Computed values

r²SCAN+rVV10 predicts that La$_5$AuSe$_4$ (Immm, orthorhombic) has a real dielectric function ε$_1$(633 nm) of -1.7 and an imaginary part of the dielectric function at 633 nm of 3.7.
DFT (r2SCAN) gives YZrAl$_4$ (F-43m, cubic) a real dielectric function ε$_1$(633 nm) of 6.8 and an imaginary part of the dielectric function at 633 nm of 36.
DFT (r2SCAN) predicts that Y2RhCu (Fm-3m) has a real dielectric function ε$_1$(633 nm) of -2.1 and an imaginary part of the dielectric function at 633 nm of 8.6.
DFT (r2SCAN) gives Ag$_6$ZnAl (P4/mmm, tetragonal) a real dielectric function ε$_1$(633 nm) of -14 and an imaginary part of the dielectric function at 633 nm of 8.0.
DFT (r2SCAN) predicts that ZrNi4Al (F-43m) has a real dielectric function ε$_1$(633 nm) of -3.1 and an imaginary part of the dielectric function at 633 nm of 17.
DFT (r2SCAN) gives RhCu6 (R-3m) a real dielectric function ε$_1$(633 nm) of -13 and an imaginary part of the dielectric function at 633 nm of 19.
DFT (r2SCAN) gives lutetium monosilicide (Cmcm, orthorhombic) a real dielectric function ε$_1$(633 nm) of 8.8 and an imaginary part of the dielectric function at 633 nm of 12.
DFT (r2SCAN) predicts that RhAu4 (I4/m) has a real dielectric function ε$_1$(633 nm) of -7.2 and an imaginary part of the dielectric function at 633 nm of 32.
DFT (r2SCAN) predicts that Fe$_4$Au (I4/m, tetragonal) has a real dielectric function ε$_1$(633 nm) of -7.3 and an imaginary part of the dielectric function at 633 nm of 16.
DFT (r2SCAN) predicts that YPdAuZn (R3m, rhombohedral) has a real dielectric function ε$_1$(633 nm) of -7.8 and an imaginary part of the dielectric function at 633 nm of 10.
DFT (r2SCAN) gives ErNi4Cd (F-43m) a real dielectric function ε$_1$(633 nm) of -12 and an imaginary part of the dielectric function at 633 nm of 18.
DFT (r2SCAN) gives Ca$_2$Ni$_3$PdAs$_4$ (P-4m2, tetragonal) a real dielectric function ε$_1$(633 nm) of -7.1 and an imaginary part of the dielectric function at 633 nm of 10.
DFT (r2SCAN) predicts that RhPt$_3$ (Cmmm, orthorhombic) has a real dielectric function ε$_1$(633 nm) of -25 and an imaginary part of the dielectric function at 633 nm of 24.
DFT (r2SCAN) gives TiVMoRh (P4mm, tetragonal) a real dielectric function ε$_1$(633 nm) of -11 and an imaginary part of the dielectric function at 633 nm of 36.
DFT (r2SCAN) gives Mg$_3$Ag$_7$In$_2$ (I4/mmm, tetragonal) a real dielectric function ε$_1$(633 nm) of -1.8 and an imaginary part of the dielectric function at 633 nm of 16.
DFT (r2SCAN) predicts that YSiB (P-6m2, hexagonal) has a real dielectric function ε$_1$(633 nm) of 3.1 and an imaginary part of the dielectric function at 633 nm of 21.
DFT (r2SCAN) predicts that Nb4Ru (C2/m) has a real dielectric function ε$_1$(633 nm) of -10 and an imaginary part of the dielectric function at 633 nm of 29.
DFT (r2SCAN) gives Zr$_2$Zn$_2$Sn (Cmmm, orthorhombic) a real dielectric function ε$_1$(633 nm) of 0.73 and an imaginary part of the dielectric function at 633 nm of 22.
DFT (r2SCAN) predicts that Ca3Au8Sn (R3m) has a real dielectric function ε$_1$(633 nm) of -9.4 and an imaginary part of the dielectric function at 633 nm of 13.
DFT (r2SCAN) predicts that Zr$_2$TiIr$_2$In$_3$ (Amm2, orthorhombic) has a real dielectric function ε$_1$(633 nm) of -1.1 and an imaginary part of the dielectric function at 633 nm of 30.
DFT (r2SCAN) gives CaPd$_2$Zn$_2$ (I4/mmm, tetragonal) a real dielectric function ε$_1$(633 nm) of -12 and an imaginary part of the dielectric function at 633 nm of 11.
DFT (r2SCAN) gives Mg$_3$NiCu$_2$ (Cmmm, orthorhombic) a real dielectric function ε$_1$(633 nm) of -11 and an imaginary part of the dielectric function at 633 nm of 21.
DFT (r2SCAN) predicts that HoCd$_3$ (Cmcm, orthorhombic) has a real dielectric function ε$_1$(633 nm) of -8.3 and an imaginary part of the dielectric function at 633 nm of 16.
DFT (r2SCAN) predicts that CaLaGa4 (Immm) has a real dielectric function ε$_1$(633 nm) of -1.3 and an imaginary part of the dielectric function at 633 nm of 16.
DFT (r2SCAN) gives Y2Co2Te (P63/mmc) a real dielectric function ε$_1$(633 nm) of 9.0 and an imaginary part of the dielectric function at 633 nm of 15.
DFT (r2SCAN) predicts that LaPd$_{15}$Bi$_4$ (P4/mmm, tetragonal) has a real dielectric function ε$_1$(633 nm) of -4.6 and an imaginary part of the dielectric function at 633 nm of 33.
DFT (r2SCAN) gives Mg$_3$IrSn$_3$ (P6$_3$/mmc, hexagonal) a real dielectric function ε$_1$(633 nm) of -12 and an imaginary part of the dielectric function at 633 nm of 29.
DFT (r2SCAN) predicts that MgNiPdSn (F-43m) has a real dielectric function ε$_1$(633 nm) of 1.5 and an imaginary part of the dielectric function at 633 nm of 7.3.
DFT (r2SCAN) predicts that Ag8Se (I4/mmm) has a real dielectric function ε$_1$(633 nm) of -7.9 and an imaginary part of the dielectric function at 633 nm of 18.
DFT (r2SCAN) gives ZrTi2Ru (P4/mmm) a real dielectric function ε$_1$(633 nm) of 0.41 and an imaginary part of the dielectric function at 633 nm of 29.
DFT (r2SCAN) predicts that LaCuGa (P-6m2, hexagonal) has a real dielectric function ε$_1$(633 nm) of -4.7 and an imaginary part of the dielectric function at 633 nm of 14.
DFT (r2SCAN) predicts that ScVGe (P4/nmm, tetragonal) has a real dielectric function ε$_1$(633 nm) of 6.0 and an imaginary part of the dielectric function at 633 nm of 21.